First-principles data

CoCr<sub>3</sub>Te<sub>8</sub> in C2/m by r2SCAN+rVV10 → exfoliation energy without dispersion correction 11.1 meV/Å^2
MnGe<sub>2</sub>Te<sub>4</sub> in R-3m by r2SCAN+rVV10 → exfoliation energy without dispersion correction 5.16 meV/Å^2
InTaO<sub>3</sub> in R-3 by r2SCAN+rVV10 → exfoliation energy without dispersion correction 4.9 meV/Å^2
YTe3 in Cmcm by r2SCAN+rVV10 → exfoliation energy without dispersion correction 5.9 meV/Å^2